We ran HSE06+BSE on AsCl2F (space group Cm) (under an applied pressure of 1 GPa) and found that its binding energy of the lowest direct exciton is 0.676 eV, its energy of the lowest bright exciton is 3.807 eV and its refractive index at 589 nm with excitons is 2.113.
When S2ScSr (space group Imma) (C2/m atomic arrangement) is calculated with HSE06, the computed band gap is 0.00 eV.
We ran MACE-MPA-0 (machine-learned potential) on RbSe4TlY2 (space group P-6m2) (biaxial ε∥ = -1%, (11-20) plane) and found that its energy relative to the unstrained cell is 1.386 meV/atom and its mean in-plane stress, positive in tension is -0.725 GPa.
When CaInAlF6 (space group P312) is calculated with rMS-RPBEl (remark: doubtful), the hole mass (harmonic mean over directions) is 1.774 m_e.
We ran r²SCAN on Au2CuLa2Pt3 (space group Cm) (biaxial ε∥ = +1.2%, (001) plane) and found that its volume is 20.7 Å³/atom.
When ordered Os2Si1.5Ge1.5 (space group C222) is calculated with LDA (remark: doubtful: it includes the strain energy of another functional's geometry), the formation energy is -0.26 eV/atom.
We ran HSE06 on CdO8Sc4Sr (space group P-31m) and found that its computed band gap is 2.01 eV.
We ran PBEsol on Ta3Ge (space group I-4) and found that its volume is 17.0 Å³/atom.
We ran PBEsol on Al5Co6W (space group Cmmm) (nonmagnetic calculation) and found that its density of states within about 0.4 eV of the Fermi level is 0.800 states/eV per atom and its energy relative to the ferromagnetic start is 21.65 meV per Co atom.
We ran PET-MAD-S 1.6 (machine-learned potential) on BiGe2SbTe5 (space group P1) and found that its formation energy is -0.09 eV/atom.
When NiHgC6N6 (space group Fm-3m) is calculated with r²SCAN (remark: without LO-TO splitting), the highest zone-center phonon is 2320 cm-1.
When CoNi3TaZr (space group Cm) (Cm chemical order, 42% hetero-pairs) is calculated with EAM (force field), the shear modulus (Hill average) is 67.54 GPa, the Young's modulus (Hill average) is 177.8 GPa, the highest zone-centre vibration of the computed cell is 397.9 cm⁻¹, the energy relative to the R3m order is -0.115 meV/atom, the Poisson's ratio (Hill average) is 0.317 and the longitudinal speed of sound in a polycrystal is 4.853 km/s.
We ran r²SCAN on ordered Cd0.625Hg0.375S (space group P3m1) (biaxial ε∥ = +1.6%, (11-20) plane) and found that its lattice constant a is 4.213 Å, its lattice constant c is 27.63 Å, its density is 5.650 g/cm³, its mean distance to the nearest neighbour is 2.565 Å, its shortest distance from Hg to its first shell of neighbours is 2.575 Å and its longest distance from Hg to its first shell of neighbours is 2.589 Å.
When HISTi (space group R3m) is calculated with LDA (remark: doubtful: it includes the strain energy of another functional's geometry), the formation energy is -1.06 eV/atom.
We ran PBEsol on Co8Hf (space group I4/mmm) and found that its magnetic moment is 1.21 μB/atom.
When ZrTi3Se12 (space group Cm) (-0.5% uniaxial strain along [100]) is calculated with HSE06+D3, the lattice constant a is 10.55 Å, the lattice constant b is 7.182 Å, the lattice constant c is 10.21 Å, the density is 5.529 g/cm³, the mean distance to the nearest neighbour is 2.456 Å and the shortest distance from Zr to its first shell of neighbours is 2.678 Å.